Computed values

| Crystal | Symmetry | Case | Method | Remark | Conduction band minimum below the vacuum level [eV] |
|---|---|---|---|---|---|
| GeBi₂Te₄ | R3̄m | two-dimensional crystal, 1 layer thick | rev-vdW-DF2 | - | 4.36 |
| rocksalt MgTe (1 1 0) | - | 4.2 Å thick film | PBEsol+D3(BJ) | - | 3.45 |
| Bi2InSbTe6 | - | sheet | LAK | doubtful | 4.49 |
| GaAl₂P₂As (0 1 0) | Imm2 | 5.9 Å thick film | HSE06@PBE | - | 4.72 |
| AgO4I | I-42m | (100) surface, 10.4 Å film | r²SCAN | - | 6.30 |
| Ge3SSeTe | P3m1 | (11-20) surface, 7.9 Å film | AM05 | - | 3.96 |
| BiSbSe₃ | R3m | two-dimensional crystal, 1 layer thick | GGA-PBE | - | 4.90 |
| Cd3SeTe2 | Imm2 | (010) surface, 20.2 Å film | HSE06@PBE | - | 4.20 |